{"formula": "Ge1 Se1 Sn4 Te4", "sg": "#8", "case": "neutral Ge-on-Sn antisite (site 4 of 4), relative to the pure elements, supercell of 30 atoms", "xc": "PET-OMAD-S (machine-learned potential)", "formation energy [eV]": 0.44}